First-principles data

We ran LDA on VMoIr$_6$ (space group Fm$\bar{3}$m) and found that its polycrystalline longitudinal elastic wave velocity v$_l$ is 5.970 km/s, its polycrystalline transverse sound velocity is 3.523 km/s and its Θ$_D$ (elastic) is 486.0 K.
We ran r²SCAN on HfV$_2$N$_3$ (space group P$\bar{6}$m2) and found that its density is 9.356 g/cm³, its average nearest-neighbor distance is 2.101 angstrom, its lattice parameter along the a axis is 2.890 angstrom, its length of lattice vector c is 15.82 angstrom and its average nearest-neighbor distance at the 6-coordinate V site is 2.085 angstrom.
When WMoTaC$_3$ (space group P$\bar{6}$) is calculated with LDA (remark: doubtful: it includes the strain energy of another functional's geometry), the formation enthalpy is -0.22 eV per atom.
We ran MACE-MPA-0 (machine-learned potential) on Ti$_2$N (space group P$\bar{3}$m1) ([11$\bar{2}$0], [1$\bar{1}$00] shear strain component = +3.6%) (remark: without LO-TO splitting) and found that its highest-frequency Γ mode without LO–TO splitting is 510 cm⁻¹.
When Cs$_3$AuSeS (space group R3c) is calculated with PET-OMAD-S (machine-learned potential), the frequency of the lowest Γ-point optical mode (negative values denote imaginary frequencies) is 36.64 cm⁻¹.
We ran PBEsol on ordered HgSe$_{0.4}$Te$_{0.6}$ (space group R3m) and found that its mean atomic volume is 32.2 A^3/atom.
We ran HSE12 on NiPt$_2$Au$_9$ (space group C2/m) (biaxially strained by +3% in the (001) plane) and found that its computed band gap is 0.00 eV.
We ran PET-MAD-S 1.6 (machine-learned potential) on ordered LiGa$_{0.5}$Al$_{0.5}$O$_2$ (space group I$\bar{4}$) and found that its bulk modulus K is 101 GPa.